Calculated properties

- amorphous SiO2 with 4.1 OH groups/nm², C atom (in C3H8ClOSi; bonded to 3 H and C) of the adsorbed product of the step O-Si(nPr)Cl2* + H2O → O-Si(nPr)Cl(OH)* + HCl (earlier: Si(nPr)Cl3 binds at O-H and loses Cl as HCl), areal coverage of 0.69 per square nanometer: r2SCAN+rVV10 (remark: one small patch, and a learned potential made the glass; the surface is metastable, as it has a lower form; the product may have lower forms) r(C-H) 1.09 Å, bond length d(C-C) 1.52 Å, vertical distance above the highest heavy atom of the adsorbate-free surface 2.5 Å
- bare RuAl(110), C atom (bonded to 3 H and S) of intact adsorbed MeSH, coverage 1.00 per nm²: r2SCAN+rVV10 (remark: at best metastable, as a reacted form is lower) r(C-H) 1.09 Å, r(C-S) 1.83 Å, vertical distance above the highest heavy atom of the adsorbate-free surface 3.3 Å
- pristine CoSi2(111) terminated by a complete Si–Co–Si triple layer, C atom (bonded to H and 2 C, and to Co of the surface) of intact adsorbed hexafluoroacetylacetone (enol), areal coverage of 0.91 per square nanometer: r2SCAN+rVV10 r(C-H) 1.09 Å, lower end of the C–C bond-length range 1.42 Å, longest C–C bond 1.49 Å, interatomic distance of the C-Co bond (adsorbate to substrate) 2.12 Å, vertical distance above the highest heavy atom of the adsorbate-free surface 1.7 Å
- gaseous 1-methoxy-2-methyl-2-propanol (Hmmp), C atom (bonded to 2 H, O and C), molecule in isolation: r2SCAN+rVV10 r(C-H) 1.10 Å, r(C-O) 1.42 Å, bond length d(C-C) 1.52 Å
- HfZrO4 in Pc, C on O's site next to interstitial H, polar orthorhombic phase, Hf and Zr in alternate (001) planes, charge -1, at a 4-fold site of O, C1 symmetry: PBEsol at r2SCAN's lattice C-H bond distance at the defect site 1.118 Å
- O-precovered Ru(0001) (0.25 ML, hcp sites, 2×2), C atom (bonded to H, 2 C and Ru; C-C 1.42 to 1.51 Å, C-Ru 2.21 Å; one of 3 alike) of intact adsorbed (benzene)(1,3-cyclohexadiene)ruthenium, areal coverage of 0.99 per square nanometer: r2SCAN+rVV10 r(C-H) 1.09 Å, vertical distance above the highest heavy atom of the adsorbate-free surface 3.1 Å
- amorphous Al2O3 with 7.2 OH groups/nm², C atom (bonded to 3 H and C) of intact adsorbed EtOH, areal coverage of 0.90 per square nanometer: r2SCAN+rVV10 (remark: one small patch, and a learned potential made the glass; the surface is metastable, as it has a lower form) r(C-H) 1.09 Å, bond length d(C-C) 1.51 Å, vertical distance above the highest heavy atom of the adsorbate-free surface 0.9 Å
- TiSi2(001) (Strukturbericht C54, clean surface), C atom (bonded to 2 H, C and S) of intact adsorbed EtSH, areal coverage of 0.64 per square nanometer: r2SCAN+rVV10 (remark: the thin slab distorts; the surface is metastable, as it has a lower form) r(C-H) 1.09 Å, bond length d(C-C) 1.52 Å, r(C-S) 1.84 Å, vertical distance above the highest heavy atom of the adsorbate-free surface 3.3 Å